First-principles data

Compound & Symmetry & Functional & Result \\
\hline
La$_{2}$HfN$_{2}$Se$_{2}$ & I4/mmm & DFT (r2SCAN) & mean Bader charge (La) 1.89 e; mean Bader charge (Hf) 2.31 e; mean Bader charge (N) -1.79 e; mean Bader charge (Se) -1.25 e \\
YAgAu$_{2}$ & Pmmn & DFT (r2SCAN) & mean Bader charge (Y) 1.82 e; mean Bader charge (Ag) -0.12 e; mean Bader charge (Au) -0.85 e \\
Sc$_{2}$HfTaC$_{4}$ & P2/m & DFT (r2SCAN) & mean Bader charge (Sc) 1.73 e; mean Bader charge (Hf) 2.05 e; mean Bader charge (Ta) 2.09 e; mean Bader charge (C) -1.90 e \\
HfTiCu & I4mm & DFT (r2SCAN) & mean Bader charge (Hf) 0.30 e; mean Bader charge (Ti) 0.92 e; mean Bader charge (Cu) -1.22 e \\
BaNbAs & P4/nmm & r2SCAN+rVV10 & mean Bader charge (Ba) 0.91 e; mean Bader charge (Nb) 0.67 e; mean Bader charge (As) -1.58 e \\
Ba$_{7}$ZnBi$_{2}$O$_{2}$ & I4/mmm & r2SCAN+rVV10 & mean Bader charge (Ba) 1.20 e; mean Bader charge (Zn) -1.73 e; mean Bader charge (Bi) -1.86 e; mean Bader charge (O) -1.49 e \\
Sc$_{3}$AlC$_{3}$ & Pmma & DFT (r2SCAN) & mean Bader charge (Sc) 1.65 e; mean Bader charge (Al) -0.24 e; mean Bader charge (C) -1.57 e \\
C5H3AgN6 & P21/c & r2SCAN+rVV10 & mean Bader charge (Ag) 0.67 e; mean Bader charge (C) 0.65 e; mean Bader charge (N) -0.72 e; mean Bader charge (H) 0.13 e \\
BaLaAg3 & Cmcm & DFT (r2SCAN) & mean Bader charge (Ba) 1.25 e; mean Bader charge (La) 1.24 e; mean Bader charge (Ag) -0.83 e \\
TiNb2Se4S2 & R3m & r2SCAN+rVV10 & mean Bader charge (Ti) 1.80 e; mean Bader charge (Nb) 1.52 e; mean Bader charge (Se) -0.75 e; mean Bader charge (S) -0.92 e \\
Ce(SH)2Br & P21/m & DFT (r2SCAN) & mean Bader charge (Ce) 1.97 e; mean Bader charge (H) -0.03 e; mean Bader charge (S) -0.61 e; mean Bader charge (Br) -0.71 e \\
Ba$_{2}$CuAu$_{3}$Sn$_{4}$ & P$\bar{4}$m2 & DFT (r2SCAN) & mean Bader charge (Ba) 1.31 e; mean Bader charge (Cu) -0.24 e; mean Bader charge (Au) -1.04 e; mean Bader charge (Sn) 0.18 e \\
C32H28N2O6S2 & P-1 & r2SCAN+rVV10 & mean Bader charge (C) 0.24 e; mean Bader charge (H) 0.05 e; mean Bader charge (O) -1.20 e; mean Bader charge (N) -1.32 e; mean Bader charge (S) 0.31 e \\
CuZnRhF$_{6}$ & P4$_{2}$nm & DFT (r2SCAN) & mean Bader charge (Cu) 1.06 e; mean Bader charge (Zn) 1.53 e; mean Bader charge (Rh) 1.55 e; mean Bader charge (F) -0.69 e \\
Sr$_{3}$Zn$_{3}$Al & C2/m & DFT (r2SCAN) & mean Bader charge (Sr) 1.25 e; mean Bader charge (Zn) -1.18 e; mean Bader charge (Al) -0.22 e \\
Sc$_{4}$Ir$_{2}$Ag & R$\bar{3}$m & DFT (r2SCAN) & mean Bader charge (Sc) 1.54 e; mean Bader charge (Ir) -2.61 e; mean Bader charge (Ag) -0.95 e \\
Ba$_{5}$P$_{2}$O$_{2}$ & Fmmm & r2SCAN+rVV10 & mean Bader charge (Ba) 1.36 e; mean Bader charge (P) -1.93 e; mean Bader charge (O) -1.47 e \\
La$_{6}$Zn$_{2}$In & Immm & DFT (r2SCAN) & mean Bader charge (La) 0.74 e; mean Bader charge (Zn) -1.29 e; mean Bader charge (In) -1.84 e \\
Mg$_{2}$TiAu$_{3}$ & P4/mmm & DFT (r2SCAN) & mean Bader charge (Mg) 1.61 e; mean Bader charge (Ti) 1.45 e; mean Bader charge (Au) -1.56 e \\
FeCo$_{14}$Ni & Amm2 & DFT (r2SCAN) & mean Bader charge (Fe) 0.35 e; mean Bader charge (Co) -0.01 e; mean Bader charge (Ni) -0.25 e \\
Nb$_{4}$AuGaC$_{2}$ & P$\bar{6}$m2 & DFT (r2SCAN) & mean Bader charge (Nb) 1.38 e; mean Bader charge (Au) -1.07 e; mean Bader charge (Ga) -0.69 e; mean Bader charge (C) -1.89 e \\
Sr2CuGaO3S & P4/nmm & DFT (r2SCAN) & mean Bader charge (Sr) 1.57 e; mean Bader charge (Cu) 0.43 e; mean Bader charge (Ga) 1.90 e; mean Bader charge (O) -1.43 e; mean Bader charge (S) -1.18 e \\
GaSn$_{2}$Bi & R3m & r2SCAN+rVV10 & mean Bader charge (Ga) -0.10 e; mean Bader charge (Sn) 0.11 e; mean Bader charge (Bi) -0.11 e \\
Sc$_{4}$NiAu$_{2}$Zn & R$\bar{3}$m & DFT (r2SCAN) & mean Bader charge (Sc) 1.57 e; mean Bader charge (Ni) -1.42 e; mean Bader charge (Au) -2.02 e; mean Bader charge (Zn) -0.82 e \\